| Compound | System | Functional | Remark | Result |
|---|---|---|---|---|
| (010)-oriented 180° domain boundary in polar orthorhombic HfO2, space group Pca2_1 | with the tetragonal pattern reversed and the polar layers shifted by half a cell | r2SCAN+rVV10 | not checked against measurements | ΔP across the domain wall with O confined to its cation tetrahedron 108.0 μC/cm²; domain-wall expansion (wall-normal) 3 pm |
| (010)-oriented 180° domain boundary in polar orthorhombic ZrO2, space group Pca2_1 | tetragonal distortion pattern preserved, polar layers aligned, strain perpendicular to the polar axis of -1.5% along a and 0% along b | GGA-PBEsol | not checked against measurements | ΔP across the domain wall with O confined to its cation tetrahedron 113.1 μC/cm² |